hexagonal C2 Mg1 S1 Sc4 (space group P-6m2, no. 187) was studied in r2SCAN, where its theoretical band gap equals 0.0 eV.

orthorhombic Cs1 F3 Sn1 (space group Pnma, no. 62) was studied in HISS+SOC (remark: doubtful: this method may have relaxed the cell to another structure than the given one), where its theoretical band gap equals 5.0 eV.

hexagonal Ge1 Hf2 N1 (space group P63/mmc, no. 194) was studied in PBEsol, where its theoretical band gap equals 0.0 eV.

rhombohedral Ga2 In3 P2 Sb3 (space group R3m, no. 160) was studied in r2SCAN+D4, where its theoretical band gap equals 0.0 eV.

Within HISS, SrCu3Si2 (space group P63/mmc) is found to have a theoretical band gap of 0.0 eV.

ZrOTe (space group P4/nmm) was studied in r2SCAN+D3(BJ), where its theoretical band gap equals 0.9 eV.

Within HISS+SOC, the orthorhombic Rh2 Ti1(100) surface (space group Cmmm, no. 65) (7.6 Å thick layer) is found to have a theoretical band gap of 0.0 eV.

Within HSE06, the tetragonal Ag7 Cu1(110) surface (space group P4/mmm, no. 123) (6.1 Å thick layer) is found to have a theoretical band gap of 0.0 eV.

Within PBEsol, orthorhombic Ca4 Mg1 S2 Te3 (space group Imm2, no. 44) is found to have a theoretical band gap of 1.5 eV.

Within HSE06+D3, a 2D sheet of monoclinic Mo2 S1 Se2 Te1 (space group Cm, no. 8) (4-layer) is found to have a theoretical band gap of 1.1 eV.

Within SCAN, Au2SiO3 (space group Cc) is found to have a theoretical band gap of 1.2 eV.

Within PBEsol+DMFT, the tetragonal Ir1 Mn1 P2 Sr1(100) surface (space group I-4m2, no. 119) (7.9 Å thick layer) is found to have a theoretical band gap of 0.0 eV.

orthorhombic Cu5 Ge1 Pt2 (space group Pbam, no. 55) was studied in HSE06, where its theoretical band gap equals 0.0 eV.

Within PBEsol, the monoclinic Lu1 O4 Ta1(001) surface (space group C2/m, no. 12) (13.4 Å thick layer) is found to have a theoretical band gap of 3.4 eV.

Within PBE0@PBE, vacancy-ordered double perovskite Rb2SnBr6 (space group Fm-3m) is found to have a theoretical band gap of 3.0 eV.

The (100) surface of SrTe3 (space group P-421m) (11.6 Å film) was studied in r2SCAN, where its theoretical band gap equals 1.1 eV.

The (100) surface of Ta4Pt (space group I4/m) (10.6 Å film) was studied in LDA, where its theoretical band gap equals 0.0 eV.

orthorhombic C1 Co1 Cr2 (space group Pnma, no. 62) was studied in mBEEF, where its theoretical band gap equals 0.0 eV.

hexagonal Ga3 Ge2 Ni1 Sc3 (space group P-62m, no. 189) was studied in HSEsol, where its theoretical band gap equals 0.0 eV.

Within PBEsol, trigonal F18 Li6 Si2 Sn1 (space group P3, no. 143) is found to have a theoretical band gap of 6.0 eV.

Within r2SCAN, the orthorhombic Pt2 Si2 Ti1 Zr1(010) surface (space group Pmc21, no. 26) (22.3 Å thick layer) is found to have a theoretical band gap of 0.0 eV.

the monoclinic Au2 Pd3 Sn2(001) surface (space group C2/m, no. 12) (6.5 Å thick layer) was studied in HSE06, where its theoretical band gap equals 0.0 eV.

A 2D sheet of hexagonal At2 Pb1 (space group P63mc, no. 186) (2-layer) was studied in mBEEF, where its theoretical band gap equals 2.2 eV.

Within HSEsol, the tetragonal Ni5 Pt4(100) surface (space group I4/mmm, no. 139) (7.8 Å thick layer) is found to have a theoretical band gap of 0.0 eV.

Within HSE06, a film with its surfaces parallel to the (110) planes of C3 Hf4 N1 (approximately 11 Å thick, {100} in cubic notation, with silicon replacing the outermost carbon) is found to have a theoretical band gap of 0.0 eV.

monoclinic As1 Ba2 Sb1 Zn1 (space group P21/m, no. 11) was studied in HISS, where its theoretical band gap equals 1.1 eV.

the monoclinic N4 W3 Zr3(100) surface (space group C2, no. 5) (7.8 Å thick layer) was studied in r2SCAN+SOC, where its theoretical band gap equals 0.0 eV.

Within HSE06, LaScNi2Si2 (space group P-3m1) is found to have a theoretical band gap of 0.0 eV.

Within HSE06, the tetragonal Cl4 Sr1 Zn1(001) surface (space group I41/a, no. 88) (14.3 Å thick layer) is found to have a theoretical band gap of 5.9 eV.

Within r2SCAN, a film with its surfaces parallel to the (001) planes of Cu2 Y3 Zn4 (film thickness ~8 Å, plane indexed on the ordered lattice, Sc replacing the outermost Y atoms) is found to have a theoretical band gap of 0.0 eV.

Rh5Cu (space group C2/m) was studied in r2SCAN+D3(BJ)-ATM, where its theoretical band gap equals 0.0 eV.

Within HISS, a film with its surfaces parallel to the (10-10) planes of Ge1 Ni6 Zn2 (film thickness ~12 Å, plane indexed on the ordered lattice, Pt replacing the outermost Ni atoms) is found to have a theoretical band gap of 0.0 eV.